Crystal & Case & Method & Remark & Result \\
\hline
elementary step NH$_{3}$* + Cl* → NH$_{2}$* + HCl* on Rh(211) & - & harmonic transition-state theory on rev-vdW-DF2 & this method missed its lab check on barriers; only an estimate, as no saddle converged; a reactant or product has no intact minimum & log10 of the site-normalized forward rate constant in s⁻¹ at unit coverages, 200 °C -6.0; log10 of the site-normalized forward rate constant in s⁻¹ at unit coverages, 300 °C -2.9; log10 of the site-normalized forward rate constant in s⁻¹ at unit coverages, 400 °C -0.7 \\
cyclo[C(CH$_{2}$CH$_{3}$)CH$_{2}$CH$_{2}$CHCHCH]* → cyclo[C(CH$_{2}$CH$_{3}$)CH$_{2}$CHCHCHCH]* + H* on Mo(110) & - & harmonic transition-state theory on r2SCAN+rVV10//rev-vdW-DF2 & the same calculation in rev-vdW-DF2 missed its lab check on barriers & 200 °C forward rate constant, log10(k/s⁻¹) 11.9; 300 °C forward rate constant, log10(k/s⁻¹) 12.1; 400 °C forward rate constant, log10(k/s⁻¹) 12.3; log10 of the reverse rate coefficient in s⁻¹ per surface site at 300 °C, for unit coverages of the reacting species 5.5; reactive sticking coefficient at 300 °C (log10) 0.0 \\
the reaction SiCl3* → SiCl2* + Cl* on Ni/Si-terminated NiSi(010) (axes b < a < c) & - & harmonic transition-state theory on rev-vdW-DF2 & this method missed its lab check on barriers & 200 °C forward rate constant, log10(k/s⁻¹) 11.0; 300 °C forward rate constant, log10(k/s⁻¹) 11.2; 400 °C forward rate constant, log10(k/s⁻¹) 11.3; log10 of the reverse rate coefficient in s⁻¹ per surface site at 300 °C, for unit coverages of the reacting species 5.0 \\
SiH$_{3}$Cl* ⟶ SiH$_{3}$* + Cl* dissociation on the mixed Ru/Si-terminated (110) facet of RuSi (CsCl type) & - & harmonic transition-state theory on optB88-vdW//rev-vdW-DF2 & the same calculation in rev-vdW-DF2 missed its lab check on barriers; the saddle has no imaginary mode on a rigid slab; it probably has a faster way to split & 200 °C forward rate constant, log10(k/s⁻¹) 4.3; 300 °C forward rate constant, log10(k/s⁻¹) 5.8; 400 °C forward rate constant, log10(k/s⁻¹) 6.9; log10 of the reverse rate coefficient in s⁻¹ per surface site at 300 °C, for unit coverages of the reacting species 8.1; reactive sticking coefficient at 300 °C (log10) 0.0 \\
the reaction (Cp)* → CHCHCHCHCH* on Si-terminated hexagonal MoSi2(10-11) & - & harmonic transition-state theory on r2SCAN+rVV10//rev-vdW-DF2 & the same calculation in rev-vdW-DF2 missed its lab check on barriers & 200 °C forward rate constant, log10(k/s⁻¹) 1.6; 300 °C forward rate constant, log10(k/s⁻¹) 3.3; 400 °C forward rate constant, log10(k/s⁻¹) 4.6; log10 k$_{b}$(300 °C) in s⁻¹, backward reaction -1.7 \\
the reaction CH3CO* → CH2CO* + H* on Si-terminated IrSi(011) (axes b < a < c) & - & harmonic transition-state theory on RPBE//rev-vdW-DF2 & - & 200 °C forward rate constant, log10(k/s⁻¹) 0.4; 300 °C forward rate constant, log10(k/s⁻¹) 2.5; 400 °C forward rate constant, log10(k/s⁻¹) 4.0; log10 of the reverse rate coefficient in s⁻¹ per surface site at 300 °C, for unit coverages of the reacting species 6.0 \\
acac_ad + HCOOH_ad → Hacac_ad + HCOO_ad on the (10-15) surface of Ru & Hacac: acetylacetone (enol), acac: acetylacetonate & harmonic transition-state theory on rev-vdW-DF2 & this method missed its lab check on barriers; the barrier may be too low, as DFT didn't follow the whole path & log10 of the site-normalized forward rate constant in s⁻¹ at unit coverages, 200 °C 10.0; log10 of the site-normalized forward rate constant in s⁻¹ at unit coverages, 300 °C 10.4; log10 of the site-normalized forward rate constant in s⁻¹ at unit coverages, 400 °C 10.7; log10 of the reverse rate coefficient in s⁻¹ per surface site at 300 °C, for unit coverages of the reacting species 5.0 \\
elementary step Mo(NH)Br* → Mo(HBr)N* on β-Mo$_{2}$N(001) with Mo/N termination & - & harmonic transition-state theory on r2SCAN+rVV10//rev-vdW-DF2 & the same calculation in rev-vdW-DF2 missed its lab check on barriers; a lower path, on which other bonds change too, may exist; only an estimate, as no saddle converged & 200 °C forward rate constant, log10(k/s⁻¹) -16.4; 300 °C forward rate constant, log10(k/s⁻¹) -11.1; 400 °C forward rate constant, log10(k/s⁻¹) -7.4; log10 k$_{b}$(300 °C) in s⁻¹, backward reaction 10.1 \\
surface step ScCl* + H* → Sc* + HCl* on Al$_{3}$Sc(111) terminated by both Al and Sc & - & harmonic transition-state theory on rev-vdW-DF2 & this method missed its lab check on barriers; no saddle, and the path may rise further & log10 of the site-normalized forward rate constant in s⁻¹ at unit coverages, 200 °C -16.6; log10 of the site-normalized forward rate constant in s⁻¹ at unit coverages, 300 °C -11.2; log10 of the site-normalized forward rate constant in s⁻¹ at unit coverages, 400 °C -7.3; log10 of the reverse rate coefficient in s⁻¹ per surface site at 300 °C, for unit coverages of the reacting species 11.7 \\
AlH(CH$_{3}$)F* → AlHF* + CH$_{3}$* on Al/Ir-terminated IrAl(110) & - & harmonic transition-state theory on r2SCAN+rVV10//rev-vdW-DF2 & the same calculation in rev-vdW-DF2 missed its lab check on barriers; a bond is so stretched that an adsorbate may be little more than its pieces & 200 °C forward rate constant, log10(k/s⁻¹) 3.0; 300 °C forward rate constant, log10(k/s⁻¹) 4.6; 400 °C forward rate constant, log10(k/s⁻¹) 5.8; log10 of the reverse rate coefficient in s⁻¹ per surface site at 300 °C, for unit coverages of the reacting species 5.9 \\
elementary reaction Al(CH$_{3}$)$_{2}$Cl* → Al(CH$_{3}$)Cl* + CH$_{3}$* on the Al-terminated (001) surface of θ-phase CuAl$_{2}$ with copper preadsorbed at 21.9 atoms/nm² & 1.46 nm² cell & harmonic transition-state theory on rev-vdW-DF2 & this method missed its lab check on clean surfaces' barriers; the surface itself rearranges; the layer rearranges into a lower form than its reference; an adsorbed state may be short-lived; it may split as it lands; the layer has a lower arrangement that the search missed; the barrier may be too high, as the path starts above the reactants' lowest state; counts from the reactant's rearranged layer; the top may be too high, as its layer is in a higher form than the reactant's; the layer is metastable; may be too fast, as any rise to the separated fragments isn't counted & 200 °C forward rate constant, log10(k/s⁻¹) 5.6; 300 °C forward rate constant, log10(k/s⁻¹) 7.0; 400 °C forward rate constant, log10(k/s⁻¹) 7.9 \\
Al(CH$_{3}$)I* → AlI* + CH$_{3}$* on the Al-terminated γ-TiAl (110) surface & - & harmonic transition-state theory on r2SCAN+rVV10//rev-vdW-DF2 & the same calculation in rev-vdW-DF2 missed its lab check on barriers; the slab's lower magnetic state isn't used & 200 °C forward rate constant, log10(k/s⁻¹) 7.9; 300 °C forward rate constant, log10(k/s⁻¹) 8.7; 400 °C forward rate constant, log10(k/s⁻¹) 9.2; log10 of the reverse rate coefficient in s⁻¹ per surface site at 300 °C, for unit coverages of the reacting species 11.6 \\
the reaction TaF2* + H* → TaF* + HF* on N-terminated ε-TaN(10-11) & - & harmonic transition-state theory on r2SCAN+rVV10//rev-vdW-DF2 & the same calculation in rev-vdW-DF2 missed its lab check on barriers; freeing the products takes more than this barrier; only an estimate, as no saddle converged; a reactant or product has no intact minimum & log10 of the site-normalized forward rate constant in s⁻¹ at unit coverages, 200 °C -19.2; log10 of the site-normalized forward rate constant in s⁻¹ at unit coverages, 300 °C -13.4; log10 of the site-normalized forward rate constant in s⁻¹ at unit coverages, 400 °C -9.4 \\
reaction AlH3(N(CH3)3)* → AlH3* + N(CH3)3* on Al/Ni-terminated NiAl(110) precovered with 3.7 (Cp) per nm² & 1.64 nm² cell & harmonic transition-state theory on r2SCAN+rVV10//rev-vdW-DF2 & the same calculation in rev-vdW-DF2 missed its lab check on clean surfaces' barriers; only an estimate, as no saddle converged; may be too fast, as any rise to the separated fragments isn't counted & 200 °C forward rate constant, log10(k/s⁻¹) 4.7; 300 °C forward rate constant, log10(k/s⁻¹) 6.2; 400 °C forward rate constant, log10(k/s⁻¹) 7.3; log10 of the probability of reaction per impinging gas molecule at 300 °C, provided the layer does not block it -1.8 \\
bond-breaking step that turns adsorbed Al(CH$_{3}$)ClF into adsorbed Al(CH$_{3}$)Cl plus fluorine adatom on Al/Rh-terminated RhAl(110) & - & harmonic transition-state theory on rev-vdW-DF2 & this method missed its lab check on barriers & 200 °C forward rate constant, log10(k/s⁻¹) 5.4; 300 °C forward rate constant, log10(k/s⁻¹) 6.8; 400 °C forward rate constant, log10(k/s⁻¹) 7.8; log10 of the reverse rate coefficient in s⁻¹ per surface site at 300 °C, for unit coverages of the reacting species 11.5; reactive sticking coefficient at 300 °C (log10) 0.0 \\
surface reaction NiCl$_{2}$(ads) + H(ads) → NiCl(ads) + HCl(ads) on Ni-terminated δ-Ni$_{2}$Si(100) in the b < a < c setting & - & harmonic transition-state theory on r2SCAN+rVV10//rev-vdW-DF2 & the same calculation in rev-vdW-DF2 missed its lab check on barriers; the saddle has no imaginary mode on a rigid slab & log10 of the site-normalized forward rate constant in s⁻¹ at unit coverages, 200 °C 0.3; log10 of the site-normalized forward rate constant in s⁻¹ at unit coverages, 300 °C 2.6; log10 of the site-normalized forward rate constant in s⁻¹ at unit coverages, 400 °C 4.2; log10 of the reverse rate coefficient in s⁻¹ per surface site at 300 °C, for unit coverages of the reacting species 9.7 \\